| crystal | symmetry | case | functional | remark | frequency of the lowest phonon-scattering resonance, sharp or broad, determined from scattering phase shifts [THz] |
|---|---|---|---|---|---|
| magnesium monoxide (MgO) | Fm-3m, No. 225 | interstitial H atom (Hᵢ), defect charge of -1 | PBEsol (partly with r²SCAN force constants) + T-matrix | not checked against measurements; the defect's scattering is probably a little low; a charged defect's resonance can depend on the cell's size | 6.4 |
| IGZO (ZnInGaO₄) | R3m, No. 160 | Se atom occupying an O lattice site (SeO), charge-neutral defect on the oxygen site surrounded by 1 Ga and 3 Zn in an ordered structural model | HSE06 (partly with r²SCAN force constants) + T-matrix | not checked against measurements; the real, disordered material conducts heat much less well | 2.2 |
| 3C-carborundum | - | Fe atom occupying a Si lattice site (FeSi), net charge: -1, number of unpaired electrons: 5 | PBEsol (partly with r²SCAN force constants) + T-matrix | not checked against measurements; the defect's scattering is probably a little low; a charged defect's resonance can depend on the cell's size; leaves out scattering by the defect's spin or reorientation | 6.3 |
| cubic diamond (carbon) | - | substitutional In impurity (InC), net charge: +1, number of unpaired electrons: 2 | r²SCAN + T-matrix | not checked against measurements; leaves out scattering by the defect's spin or reorientation; rough, as its spin state depends on the k-points | 5.2 |
| zinc-blende boron nitride | - | interstitial H atom (Hᵢ), defect charge of -1 | HSE06 (partly with r²SCAN force constants) + T-matrix | not checked against measurements; the defect's scattering is probably a little low; a charged defect's resonance can depend on the cell's size | 10 |